DFT results

1. Rb2KScH6 [Fm-3m], (110) surface, 13.0 Å film: GGA-PBE E<sub>surf</sub> 0.26 J/m2
2. trigonal ordered In<sub>0.5</sub>Ga<sub>0.5</sub>N(11-20) surface [P3m1], 8.4 Å film: vdW-DF2 (remark: doubtful: it includes the strain energy of another functional's geometry) E<sub>surf</sub> 1.20 J/m2
3. M'-YTaO4 [P2/c], (010) surface, 10.8 Å film: GGA-PBE (remark: doubtful: it includes the strain energy of another functional's geometry) E<sub>surf</sub> 0.59 J/m2
4. MgSb2O6 [P42/mnm], (100) surface, 4.7 Å film: PET-OMat-S+D3(BJ) (machine-learned potential) E<sub>surf</sub> 1.50 J/m2